Computed values

compound  space group  method  calculated direct gap Eg^dir [eV]  calculated electronic band gap Eg with SOC included [eV]  density [g/cc]  ΔE vs. competing phases [meV/atom]  lab value
Ge  P4_32_12  HSE06  0.97  0.93  5.81  167  density 5880 kg/m³, or 5.88 g/cm³ (γ, tP12, metastable, decompressed from high pressure)
PbAsO2I  Cc  HSE06+D3  2.88  2.22  6.96  57  -